DFT results

Crystal & Case & Functional & Remark & Result \\
\hline
MeSH adsorbed on bare monoclinic WO3(001) & non-dissociative adsorption, θ = 0.92 nm⁻² & RPBE-D3//r²SCAN+rVV10 & not checked against measurements & E$_{ads}$ (negative for stable adsorption) -0.87 eV \\
benzene adsorbed on a free monolayer of MoS2 & non-dissociative adsorption, θ = 0.72 nm⁻² & ωB97M-V//r²SCAN+rVV10 & not checked against measurements & E$_{ads}$ (negative for stable adsorption) -0.61 eV \\
InMe3 adsorbed on amorphous HfO2 with 6.7 F per nm² & coverage 0.84 per nm², intact & HSE06-D3//r²SCAN+rVV10 & not checked against measurements; one small patch, and a learned potential made the glass; the surface is metastable, as it has a lower form & E$_{ads}$ (negative for stable adsorption) -1.38 eV \\
Si(OEt)4 adsorbed on bare bixbyite Y2O3(111) & non-dissociative adsorption, θ = 0.52 nm⁻² & ωB97M-V//r²SCAN+rVV10 & not checked against measurements & E$_{ads}$ (negative for stable adsorption) -3.16 eV \\
CO$_2$ on bare low-quartz SiO$_2$(0001) with siloxane bridges & non-dissociative adsorption, θ = 0.70 nm⁻² & r²SCAN+rVV10 & not checked against measurements & E$_{ads}$ (negative for stable adsorption) -0.22 eV \\
acetic acid adsorbed on Si(100)-(2×1), with one Cl on each dimer atom & non-dissociative adsorption, θ = 0.85 nm⁻² & RPBE-D3//r²SCAN+rVV10 & not checked against measurements & E$_{ads}$ (negative for stable adsorption) -0.09 eV \\
Al bearing 3 CH$_3$CH(CH$_2$)CH$_3$ ligands, adsorbed on the mixed Al–Sc-terminated (111) facet of Al$_3$Sc & - & r²SCAN+rVV10//rev-vdW-DF2 & the same calculation in rev-vdW-DF2 missed its lab check & adsorption energy (negative values indicate binding) -1.59 eV; energy of formation from Al(s), CH$_4$(g) and H$_2$(g) 7.18 eV \\
Hf(OiPr)4 adsorbed on amorphous Al2O3 with 7.2 OH per nm² & non-dissociative adsorption, θ = 0.45 nm⁻² & HSE06-D3//r²SCAN+rVV10 & not checked against measurements; one small patch, and a learned potential made the glass; counts from the monomer, though the vapour can be largely dimers; the surface is metastable, as it has a lower form & E$_{ads}$ (negative for stable adsorption) -2.65 eV \\
TiCl$_4$ on the bare (001) surface of anatase TiO$_2$ & non-dissociative adsorption, θ = 0.78 nm⁻² & rev-vdW-DF2//r²SCAN+rVV10 & not checked against measurements; partly dissociated, with a bond stretched by over 18%; the real surface's reconstruction is left out; at best metastable, as a reacted form is lower in r2SCAN+rVV10; a bond of the surface opens & E$_{ads}$ (negative for stable adsorption) -2.94 eV \\
ZrCl$_4$ on Ru(0001) with every fcc hollow filled by H & non-dissociative adsorption, θ = 0.99 nm⁻² & r²SCAN+rVV10 & not checked against measurements & E$_{ads}$ (negative for stable adsorption) -0.51 eV \\
Ta(NMe2)5 adsorbed on 4H-SiC(0001), with one OH on each top Si atom & non-dissociative adsorption, θ = 1.02 nm⁻² & ωB97M-V//r²SCAN+rVV10 & not checked against measurements; an idealized termination & E$_{ads}$ (negative for stable adsorption) -0.92 eV \\
adsorbed C$_2$H$_6$ on Si-terminated NiSi$_2$(111) & - & r²SCAN+rVV10//rev-vdW-DF2 & the same calculation in rev-vdW-DF2 missed its lab check & adsorption energy (negative values indicate binding) -0.21 eV; formation energy w.r.t. CH$_4$(g) + H$_2$(g) 0.59 eV \\